Computed values

Task: estimate the PET-OMAD-S (machine-learned potential) result for ordered In0.5Al2.5As2Bi [P3m1].
Answer: lowest optical-branch frequency at the BZ center (negative for an imaginary mode) 20.59 cm⁻¹

Q: What does SCAN+rVV10 give for SnPb3 [R3m] (remark: doubtful: it includes the strain energy of another functional's geometry)?
A: The enthalpy of formation is 0.09 eV/atom.